Computed values

Crystal	Symmetry	System	Method	Remark	net magnetic moment of the simulation cell (spin only) [μ_B]	Maximum local spin moment [μ_B]
Ba2 O9 Sn1 Sr1 Zr2	Cmmm	chlorine replacing oxygen (Cl_O) (site 2 of 4), 1 out of 18	optB86b-vdW	doubtful	0.316	0.069
B1 Ga1 N2	P3m1	lead replacing gallium (Pb_Ga) (site 1 of 3), 1 out of 12	r²SCAN	-	1	0.310
Mo1 Se1 Te1	P-6m2	antimony replacing tellurium (Sb_Te), 1 out of 8	LDA	doubtful: the moment doesn't fit the electron count, so bands are partly filled on this k-mesh	0.747	0.124
beta-Si3N4	-	oxygen replacing nitrogen (O_N) (site 2 of 2), 1 out of 16	GGA-PBEsol	doubtful	0.000	0.000